DFT results

InScAl2O6 (P21/c) / PBEsol / ρ 4.763 g cm⁻³ / mean distance to the closest neighbouring atom 1.844 Å / cell parameter a 5.128 Å / lattice constant b 5.119 Å / cell length c 9.660 Å / β (conventional cell) 121.6 deg
Cd4Se3S (Pm-3m, no. 221), +1% equibiaxial strain in (001) / PBEsol / ρ 6.830 g cm⁻³ / mean distance to the closest neighbouring atom 2.764 Å / shortest Cd–X distance (X in the first shell) 2.764 Å / first-shell Cd bond distance (max.) 2.811 Å / lattice strain Δd/d_0 of the (001) planes -0.714 %
SrCu2P2O6 (I4/mcm, no. 140) / PBE / ρ 3.749 g cm⁻³ / mean distance to the closest neighbouring atom 1.753 Å / cell parameter a 9.884 Å / cell length c 6.759 Å / mean P-site bond distance (CN = 3) 1.562 Å
MnCoPd3Cu3 (P-4m2) / PBEsol / ρ 10.02 g cm⁻³ / mean distance to the closest neighbouring atom 2.580 Å / cell parameter a 3.731 Å / cell length c 7.426 Å / mean Cu-site bond distance (CN = 12) 2.619 Å
Hg3SeTe2 (P-3m1) / PBEsol / ρ 10.07 g cm⁻³ / mean distance to the closest neighbouring atom 2.928 Å / cell parameter a 4.165 Å / cell length c 10.27 Å / mean Hg-site bond distance (CN = 6) 2.953 Å
PbHgSe2 (P-6m2) / r2SCAN+rVV10 / ρ 6.632 g cm⁻³ / mean distance to the closest neighbouring atom 2.696 Å / cell parameter a 4.286 Å / mean Hg-site bond distance (CN = 3) 2.554 Å
HfMoCN (P3m1) / PBEsol / ρ 11.64 g cm⁻³ / mean distance to the closest neighbouring atom 2.182 Å / cell parameter a 2.996 Å / cell length c 5.513 Å / mean Mo-site bond distance (CN = 6) 2.163 Å
Pb2BiTaO6 (P4/mmm, no. 123) / LDA / ρ 10.21 g cm⁻³ / mean distance to the closest neighbouring atom 2.210 Å / cell parameter a 4.176 Å / cell length c 8.397 Å / mean Pb-site bond distance (CN = 12) 2.960 Å
B20 RuGe, +0.75% equibiaxial strain in (001) / PBEsol / ρ 10.19 g cm⁻³ / mean distance to the closest neighbouring atom 2.449 Å / shortest Ge–X distance (X in the first shell) 2.449 Å / first-shell Ge bond distance (max.) 3.027 Å / lattice strain Δd/d_0 of the (001) planes -0.853 %
Mo4SeTe7 (Pm, no. 6) / rVV10 / ρ 7.229 g cm⁻³ / mean distance to the closest neighbouring atom 2.717 Å / cell parameter a 6.176 Å / lattice constant b 3.567 Å / cell length c 14.14 Å / β (conventional cell) 90.04 deg
TiVWN3 (P3m1, no. 156) / PBE / ρ 9.412 g cm⁻³ / mean distance to the closest neighbouring atom 2.097 Å / cell parameter a 2.945 Å / cell length c 7.625 Å / mean W-site bond distance (CN = 6) 2.183 Å
θ-TaN / PBEsol / ρ 15.19 g cm⁻³ / mean distance to the closest neighbouring atom 2.218 Å / cell parameter a 2.926 Å / cell length c 2.874 Å / mean Ta-site bond distance (CN = 6) 2.218 Å; vs measured: a = 2.936, c = 2.885 Å (B_h); TaN (phase not stated): density 13800 kg/m³